crystal & space group & case & theory & result \\
\hline
Cd2OS & Cm & (010) surface, 7.7 Å film & r2SCAN & surface energy γ 0.56 J/m² \\
monoclinic FeSbTe (001) & P2$_1$/c, monoclinic & 17.6 Å film & PBEsol & net magnetic moment μ 0.06 μ_B/atom \\
monoclinic HfSn$_3$O$_8$ & P2, monoclinic & - & PBE0 & calculated widest gap in the density of states around E$_F$ 4.918 eV; calculated E$_{LUMO}$ − E$_{HOMO}$ 4.918 eV \\
rhombohedral Sc$_4$Co$_2$Cu (10$\bar{1}$1) & R$\bar{3}$m, rhombohedral & 11.2 Å film & r2SCAN+rVV10 & surface energy γ 1.86 J/m² \\